With PBEsol, we obtain for the band of the Ga-O stretch of O bonded to Ga and Si (one mode per cell) at the reacting site before the step O-SiH2(NEt2)* + H2O → O-SiH2(OH)* + HNEt2 (earlier: SiH2(NEt2)2 binds at O-H and loses NEt2 as HNEt2) on a-InGaZnO4 (6.9 OH/nm²) (cell area 1.2 nm²) (remark: one small patch, and a learned potential made the glass) a mean bond length ⟨r⟩ of the stretching bonds of 1.809 Å.

Calculations on an F atom (in CF; bonded to C) of reacted CF2 (split into CF (on O and Zr) and F (on Zr)) on bare monoclinic ZrO2(-111) (coverage 0.75 per nm²) with PBEsol ΔSCF on r²SCAN+rVV10 geometries (remark: not checked against measurements; other products may be lower) yield a F 1s XPS chemical shift referenced to the F atom bonded to C in the free CF2 molecule of -3.53 eV.

With transition-state theory on rev-vdW-DF2 with r²SCAN+rVV10's prefactor, we obtain for Pt/WC(0001) (W-terminated, clean), single adatom (remark: the same calculation in r2SCAN+rVV10 missed its lab check on barriers) a rate constant k_hop(25 °C) per path, easiest direction of 28 s⁻¹, a rate constant k_hop(100 °C) per path, easiest direction of 4400 s⁻¹, a rate constant k_hop(250 °C) per path, easiest direction of 1.4e+06 s⁻¹ and a rate constant k_hop(400 °C) per path, easiest direction of 3.4e+07 s⁻¹.

With ωB97M-V/SMD//B3LYP-D4, we obtain for Si–C bond cleavage in the SiC or SiCO cluster model Si(OH)F2-CH2SiH3 by NH2O⁻ in aqueous solution (1 M etchant, 3 more waters treated explicitly, associative channel) (remark: this method missed its lab check) a gas-phase electronic energy term in the Gibbs free energy barrier ΔG‡ at 25 °C of 129.6 kJ/mol, a contribution of implicit solvation to the free energy of activation at 25 °C of -0.7 kJ/mol, a ΔZPVE term in ΔG‡ (25 °C) of -13.1 kJ/mol, a thermal enthalpy component of the free energy barrier at 25 °C of -1.0 kJ/mol and a −TΔS‡ at 25 °C of 3.6 kJ/mol.

Calculations on the reaction Ga(C2H5)3(g) + H* → Ga(C2H5)2* + C2H6(g) (exchange with a surface group; the molecule's C atom bonds to the surface group's H atom, and the rest of the molecule stays on the surface) at a surface Al atom on AlN(0001) surface with hydrogen adatoms (θ_H = 0.75 ML, cell area 1.00 nm²) with r²SCAN+rVV10 (remark: not checked against measurements; other bonds change too) yield an E(separated products) − E(separated reactants) of -2.51 eV, a reaction energy from separated reactants to adsorbed products, before desorption of -3.14 eV and an E_des of the gaseous product of 0.64 eV.

Calculations on the reaction Ni(Cp)* → Ni* + (Cp)* on Al-terminated NiAl(100) with r²SCAN+rVV10//rev-vdW-DF2 (remark: this method puts whole depositions too far uphill) yield a surface reaction energy ΔE, each adsorbate in its own cell of 0.29 eV.

With LAK on r²SCAN geometries, we obtain for an O atom (bonded to 4 Ga; to 3 Ga without the defect; 2.31 Å from the defect) at interstitial H (charge -1; as H on metal; nearest metals Ga at 1.5 Å, Ga at 1.9 Å, Ga at 2.8 Å, In at 3.0 Å and Ga at 3.1 Å) in amorphous In-Ga oxide (In:Ga = 1:2) (remark: such values missed their lab check; a learned potential made the glass; usually not the lowest form at this charge) a C_Q (e²qQ/h) of ¹⁷O of 4.11 MHz.

Calculations on Rh(acac)(cod) adsorbed on Rh(111) precovered with 23.5 B per nm² (1.57 nm² cell, acac: acetylacetonate, cod: 1,5-cyclooctadiene) with rev-vdW-DF2 (remark: this method missed its lab check on clean surfaces; the surface itself rearranges; an adsorbed state may be short-lived; the layer has a lower arrangement that the search missed; the search may have missed a lower arrangement of the layer; it binds differently on the clean surface) yield a change in adsorbate binding energy from the clean surface (positive = weakened, negative = strengthened) of 0.05 eV.